DFT results

formula	symmetry	case	functional	remark	result
NiSnTeO6	#163	-	HSE06 (on a learned potential's structures, which DFT didn't relax again where its forces were small, with any size correction from that potential's own relaxations, and in HSE06's lattice)	here with no correction for the supercell's size	E_m (Cu_i, lowest-barrier path, HSE06) 0.53 eV
Cd3BeO4	Pmn21	interstitial H	r2SCAN, against HSE06's band edges	-	formation energy of H_i⁺ at the VBM relative to H2 gas -1.34 eV